Calculated properties

Ru (P6_3/mmc, no. 194), Ta solute atom at an Ru lattice site near the I1 SF on (0001) | RPBE on r2SCAN geometries (remark: not checked against measurements) | segregation energy at the site closest to the fault plane (negative = bound): -0.182 eV
rutile TiO2 with 1 Mg_Ti and 1 V_O per 16-f.u. cell, minimum-energy configuration among those examined, no residual stress, sp. gr. Cm, rutile parent-cell axes (a ≤ b) | GGA-PBEsol (remark: not checked against measurements; the cell is polar, so this may be a frozen ferroelectric's response; undoped rutile TiO2 comes out much too soft; includes local shifts around the defects) | ionic polarization calculated from formal charges: 13.3 μC/cm2
gas-phase dissociative ionization e⁻ + LaCl2(OMe) → LaCl2⁺ + OCH3 + 2 e⁻ | r2SCAN-D4//ωB97X-D3(BJ) (remark: not checked against measurements) | thermodynamic energy threshold E_thr at 0 K: 10.67 eV
Tb-doped, O-deficient tetragonal HfO2 (P42/nmc) with Tb on 12.5% of cation sites and compensating vacancies on 3.12% of O sites, relaxed lattice parameters and positions (zero stress), one Hf28Tb4O62 SQS, no configurational averaging | DFT-LDA (remark: not checked against measurements; the tetragonal cell is distorted, and is tetragonal only on average) | shortest pseudocubic lattice parameter: 5.060 Å | intermediate-length cell edge in the pseudocubic setting: 5.061 Å | long-axis lattice parameter of the pseudocubic cell: 5.078 Å
amorphous 1:3:2 indium-gallium-zinc oxide, O atom (bonded to 1 In, 2 Ga and 1 Zn; 3.47 Å from the defect) at interstitial H (charge -1; as a hydroxyl; nearest metals Ga at 2.4 Å, Ga at 2.5 Å, Ga at 2.5 Å, Ga at 2.7 Å and In at 3.3 Å) | HSE06 on r2SCAN geometries (remark: such values missed their lab check; a learned potential made the glass; it may ionize in a larger cell; metals trap two of the electrons, and in HSE06 such forms are almost never as stable as charge +1; the sign means little, as η is near 1) | C_Q(¹⁷O): -3.34 MHz
beta-Si3N4 (P6_3/m, no. 176), Fe(i), charge state +2, S = 2, approximately C_i symmetry | PBEsol on HSE06 geometries | summed spin population Σρ(Fe): 3.53 electrons | summed spin population Σρ(N): 0.45 electrons | summed spin population Σρ(Si): 0.02 electrons
bare W(100), one impact of a neutral 8 eV He atom, incident along the normal, on a line that passes 0.77 Å from W at the top and 1.23 Å from W 1.5 Å below the top, slab at 0 K | r2SCAN molecular dynamics (remark: one trajectory, not a mean) | maximum penetration depth of He below the topmost surface atom (negative if above it): -0.92 Å | minimum over time of the distance from the projectile to the nearest W atom: 1.29 Å | maximum W recoil energy in the slab: 0.33 eV
the reaction Ti(CH3NCH2)(N(CH3)2)2(Cp)* → Ti(N(CH3)2)2(Cp)* + CH3NCH2* on Si-terminated C49-TiSi2(021) (axes a < c < b) | rev-vdW-DF2 (remark: this method puts whole depositions too far uphill) | Δ_rE for separately adsorbed species: -0.91 eV
monoclinic HfO2 (P21/c), Cr on Hf's site, charge -2, spin 2, about C1 symmetry, nucleus: O with 3 Hf at 2.05 to 2.17 Å, 2.76 Å from the atom with the most spin | PBEsol on HSE06 geometries | isotropic ¹⁷O HFCC: -4.58 MHz | ¹⁷O dipolar hyperfine coupling T (A∥ = a_iso + 2T): -0.95 MHz | electric quadrupole interaction constant eQV_zz/h of O-17: 0.66 MHz | spin density integrated over the atom's Voronoi cell: 0.031 electrons
Ce-doped Pca21 ZrO2, 12.5% of cation sites, with (010)-layered dopants occupying adjacent cation planes in sequence, zero stress, Zr28Ce4O64 supercell, single domain, axis 1 ∥ long axis, axis 3 ∥ P (fluorite reference) | HSE (remark: not checked against measurements) | C44: 80 GPa | C55: 70 GPa | C66: 104 GPa
(0001) face of alpha-quartz SiO2 bearing 9.7 geminal silanols per square nanometer, etch step (*O)SiF3 + HCl(g) + H2O(g) → *OH + H2O(g) + SiClF3(g) (HCl breaking the last Si-O back bond, with H2O as the proton's relay; once the site has reacted with 1 HF), 1.44 nm² slab model | transition-state theory on RPBE//r2SCAN+rVV10 (remark: r2SCAN+rVV10 missed its lab check on barriers; a proton is already shared or passed in the adsorbed state; the products lie above the transition state) | log base 10 of the per-second reaction rate constant of the adsorbed species at 25 °C: -22.2 | log base 10 of the per-second reaction rate constant of the adsorbed species at 250 °C: -7.9
gas-phase electron-impact dissociative ionization e + CFBrI2 → CFI2⁺ + Br + 2e | CCSD(T)//ωB97X-D3(BJ) | thermodynamic energy threshold E_thr at 0 K: 10.08 eV
Si(100)-(2×1):H,OH with one of each on every dimer and all OH along the same edge of the row, C atom (in a molecule with no bond to the surface; bonded to 2 C and N) of intact adsorbed aniline, θ = 0.85 nm⁻² | HSE06 ΔSCF on r2SCAN+rVV10 geometries | C 1s BE (vs. E_vac of the adsorbate-free surface, one-point calibration to experiment): 290.54 eV
indium gallium oxide (amorphous, 3 In per 1 Ga), O atom (of a hydroxyl; neighbours In at 2.14 Å (which has 6 O), In at 2.25 Å (6 O), In at 2.27 Å (6 O); H at 0.995 Å; 0.99 Å from the defect) at an O vacancy holding two H (charge +2; as one H on metal and a hydroxyl; the missing O was bonded to 1 In and 2 Ga; nearest metals In at 1.8 Å, Ga at 1.8 Å, Ga at 2.7 Å, Ga at 2.9 Å and Ga at 3.5 Å) | r²SCAN (remark: not checked against measurements; a learned potential made the glass; without the cell's charged background, about 0.2 eV higher per unit of positive charge; with the core hole its sign may differ) | initial-state O 1s core-level binding energy shift relative to the O average in the defect-free film: 0.83 eV | initial-state O 1s core-level binding energy shift relative to the same atom in the defect-free structure: 1.11 eV
gaseous CH2(SiCl3)2, name: bis(trichlorosilyl)methane | ωB97M-V//ωB97X-D3(BJ) | first vertical ionization energy: 11.37 eV | adiabatic ionisation potential (AIP): 10.60 eV | EA (adiabatic): 0.64 eV
bare RuAl(110) surface, F atom (bonded to Al of the surface) of reacted XeF2 (split into Xe (on Ru), F (on Al) and F (on Al and Ru)), θ = 1.00 nm⁻² | PBEsol ΔSCF on r2SCAN+rVV10 geometries (remark: not checked against measurements; other products may be lower) | F 1s BE shift (after adding the work function of the surface without adsorbates, reference: F attached to Xe in XeF2 vapor): -2.52 eV